single N-for-O substitution in amorphous-phase InGaZnO4, at an O site originally bonded to In at 2.06 Å, Zn at 2.16 Å, In at 2.21 Å, In at 2.24 Å
functional: HSE06
remark: a learned potential made the glass; not checked against measurements, and a related check on crystals missed; a single hole may be bound too weakly; one site in one model
transition level ε(0/+1) measured down from the CBM: 1.58 eV
transition level ε(0/+1) measured from the VBM: 0.99 eV